We ran revPBE on CoSi (No. 194) (remark: doubtful: it includes the strain energy of another functional's geometry) and found that its relative energy vs. the P213 polymorph is 674.3 meV per atom.
We ran DFT (PBEsol) on AlVSe4 (No. 82) (remark: doubtful: the gap is so narrow that the bands may be inverted) and found that its direction-averaged hole mass mh (harmonic mean) is 0.557 m_e.
We ran DFT (PBEsol) on HfTi2Nb2N5 (No. 166) (+2.4% strain applied along the [11-20] axis) and found that its unit cell dimension c is 37.34 Å, its density is 8.534 g/cm^3, its mean nearest-neighbor separation is 2.144 Å, its d_min(Hf–first shell) is 2.200 Å, its first-shell Hf bond distance (max.) is 2.217 Å and its average transverse strain is -0.665 %.
When HfZr4O10 (No. 166) (pressurized to 15 GPa) is calculated with DFT (r2SCAN), the length of lattice vector a is 3.533 Å, the unit cell dimension c is 43.27 Å, the density is 7.493 g/cm^3, the mean nearest-neighbor separation is 2.160 Å, the d_min(Zr–first shell) is 2.164 Å and the first-shell Zr bond distance (max.) is 2.169 Å.
When SnGeO4 (No. 30) (+3% biaxial (001) strain at constant perpendicular cell length) is calculated with DFT (r2SCAN), the mean nearest-neighbor separation is 1.936 Å, the d_min(O–first shell) is 1.900 Å and the first-shell O bond distance (max.) is 2.116 Å.
We ran DFT (r2SCAN) on Pb3ZrSn2O9 (No. 65) (remark: doubtful) and found that its direction-averaged hole mass mh (harmonic mean) is 1.546 m_e.
When FeMn2CSn (No. 123) (+3% [100] uniaxial strain, lateral dimensions fixed) is calculated with DFT (PBE), the mean nearest-neighbor separation is 2.114 Å, the d_min(Sn–first shell) is 2.748 Å and the first-shell Sn bond distance (max.) is 2.789 Å.
When 1T-HfSe2 (biaxial ε∥ = +1%, (0001) plane) is calculated with PBE+rVV10L, the E(ε) − E(0) is 2.074 meV per atom and the mean in-plane stress (negative in compression) is 1.294 GPa.